Calculated properties

When an O atom (bonded to 2 In and 1 Zn; 2.52 Å from the defect) at an O vacancy (charge 0; the missing O was bonded to 3 In; nearest metals In at 1.9 Å, In at 2.0 Å, In at 3.0 Å, Zn at 3.3 Å and In at 3.6 Å) in low-density a-InGaZnO₄ (ρ = 4.75 g/cm³) is calculated with r2SCAN (remark: not checked against measurements; a learned potential made the glass; with the core hole its sign may differ), the initial-state O 1s binding-energy shift (relative to its element's mean in the defect-free film) is -0.39 eV and the initial-state O 1s binding-energy shift (relative to the same atom without the defect) is 0.12 eV.